DFT results

| Compound | Functional | Remark | Result |
|---|---|---|---|
| C15 MgCu2(110) on a L12 HfIr3(110) substrate | r²SCAN+rVV10 | - | work of interfacial separation 4.54 J/m2; minimum interfacial distance 2.43 Å; contact potential difference Φ(MgCu2) − Φ(HfIr3) -0.65 eV |
| CuPd(110) deposited on N-ended ε-Fe2N-type Ta2N(−12−11) | r²SCAN+rVV10 | this method failed its lab check | work of separation (WoS) 3.30 J/m2; work of adhesion Wad (at most 2γ_metal) 3.30 J/m2; equilibrium contact angle 46 ° |
| Pm-3m VTc(110) on P213 CoSi(110) | r²SCAN+rVV10 | - | work of interfacial separation 4.53 J/m2; minimum interfacial distance 2.32 Å; contact potential difference Φ(VTc) − Φ(CoSi) -0.40 eV |
| rhombohedral RbTbSe2(10-14) on an orthorhombic Li2PdO2(001) substrate | r²SCAN+rVV10 | - | work of interfacial separation 0.61 J/m2; minimum interfacial distance 2.45 Å; interface dipole Δ 0.83 eV |
| tetragonal AlGaAs2(001) [zincblende (100)] on an orthorhombic Sr2Si(001) substrate | r²SCAN+rVV10 | - | work of interfacial separation 1.56 J/m2; minimum interfacial distance 2.26 Å; interface dipole Δ 1.88 eV |
| Pm-3m LaZn(111) on P63/mmc Sc2O2S(0001) | r²SCAN+rVV10 | this method failed a lab check: work of separation | work of interfacial separation 0.98 J/m2 |
| cubic YP(100) on a hexagonal Co(10-10) substrate | r²SCAN+rVV10 | - | work of interfacial separation 2.66 J/m2; minimum interfacial distance 2.19 Å; contact potential difference Φ(YP) − Φ(Co) -0.77 eV |
| trigonal ZrS2(0001) on a trigonal SnSe2(0001) substrate | r²SCAN+rVV10 | - | work of interfacial separation 0.29 J/m2; minimum interfacial distance 3.72 Å; interface dipole Δ -0.04 eV |
| cubic TaN(100) on a ferroelectric orthorhombic ZrO2(100) substrate | r²SCAN+rVV10 | this method failed a lab check: work of separation | work of interfacial separation 2.55 J/m2 |
| Pm-3m TaIr3(110) on P213 RuSi(110) | r²SCAN+rVV10 | this method failed a lab check: work of separation | work of interfacial separation 5.16 J/m2 |
| monoclinic ZnAs2(100) on a chalcopyrite CaGeN2(001) substrate | r²SCAN+rVV10 | - | work of interfacial separation 1.41 J/m2; minimum interfacial distance 1.87 Å; interface dipole Δ 0.23 eV |
| F-43m CdSe(110) on R32 Ga7Te10(01-12) | r²SCAN+rVV10 | - | work of interfacial separation 0.45 J/m2; minimum interfacial distance 2.45 Å; interface dipole Δ -0.27 eV |
| orthorhombic TaVO5(010) on a rhombohedral InSe(0001) substrate | r²SCAN+rVV10 | - | work of interfacial separation 0.18 J/m2; minimum interfacial distance 3.10 Å; interface dipole Δ 0.51 eV |
| Fm-3m ZrO2(111) on P-3m1 CaCd2Sb2(0001) | r²SCAN+rVV10 | - | work of interfacial separation 0.42 J/m2; minimum interfacial distance 2.52 Å; interface dipole Δ -0.51 eV |
| hexagonal Pt2Si3(0001) on a cubic GaSb(110) substrate | r²SCAN+rVV10 | this method failed a lab check: work of separation | work of interfacial separation 1.36 J/m2 |
| triclinic HfZrO4(001) [baddeleyite (001)] on an orthorhombic TlAgTe(100) substrate | r²SCAN+rVV10 | - | work of interfacial separation 0.38 J/m2; minimum interfacial distance 2.62 Å; interface dipole Δ 0.63 eV |
| tetragonal YSi2(103) on a hexagonal Ti2AlC(0001) substrate | r²SCAN+rVV10 | - | work of interfacial separation 3.65 J/m2; minimum interfacial distance 2.47 Å; contact potential difference Φ(YSi2) − Φ(Ti2AlC) -0.46 eV |
| tetragonal TaO2(100) on a HfO2(011) [Pbca] substrate | r²SCAN+rVV10 | this method failed a lab check: work of separation | work of interfacial separation 2.01 J/m2 |
| rhombohedral BaTiO3(11-20) on a monoclinic Ba3As14(010) substrate | r²SCAN+rVV10 | - | work of interfacial separation 0.25 J/m2; minimum interfacial distance 1.79 Å; interface dipole Δ -0.76 eV |
| Ru(0001) deposited on trigonal boria-type B2O3(01−11) | r²SCAN+rVV10 | this method failed a lab check: a work of adhesion's change between two substrates | work of separation (WoS) 0.65 J/m2; work of adhesion Wad (at most 2γ_metal) 0.65 J/m2; equilibrium contact angle 143 ° |
| I4/m Nb4N5(100) on I41/amd YVO4(100) | r²SCAN+rVV10 | this method failed a lab check: work of separation | work of interfacial separation 1.39 J/m2 |
| Bi(0001) deposited on FeSi-type RhSi(001) | r²SCAN+rVV10 | - | work of separation (WoS) 0.94 J/m2; work of adhesion Wad (at most 2γ_metal) 0.62 J/m2; equilibrium contact angle 0 °; film–substrate separation 2.49 Å |
| I41md NbP(101) on P63/mmc V2AlC(0001) | r²SCAN+rVV10 | - | work of interfacial separation 4.65 J/m2; minimum interfacial distance 2.13 Å; contact potential difference Φ(NbP) − Φ(V2AlC) 0.66 eV |
| hexagonal SrAg5(10-10) on a tetragonal ZnSnAs2(101) substrate | r²SCAN+rVV10 | this method failed a lab check: work of separation | work of interfacial separation 1.38 J/m2 |